Calculated properties

O vacancy decorated with 2 H atoms near the amorphous HfO2/amorphous In2O3 interface (2.0 Å deep in a-HfO2, measured from interface 1) was studied in DFT-HSE06 (remark: one site in one model; includes a wider rearrangement of the stack; a lower structure may be missing; the passivant doesn't stay bonded at the defect; not checked against measurements), where its interstitial-H binding energy (positive if bound) relative to 2 separate H_i 5.4 Å into amorphous HfO2, Fermi energy at the a-In2O3 VBM equals 0.53 eV and its binding energy of 2 H atoms relative to separate interstitials 5.4 Å into amorphous HfO2 (positive if bound), Fermi level at the amorphous In2O3 conduction-band edge equals 0.53 eV.